Fe2Al3Si3 in P21/c, dilute B solute on Si's site by r2SCAN → dissolution enthalpy under solute-saturated conditions 0.47 eV, volume change of the host lattice -7.6 Å³ per solute atom
SrCu2O2 in I41/amd, Cu vacancy by r²SCAN with HSE06 band edges (remark: further charges may be stable) → acceptor ionization energy (-1/0) 0.48 eV, (-1/0) defect level below the bottom of the conduction band 2.71 eV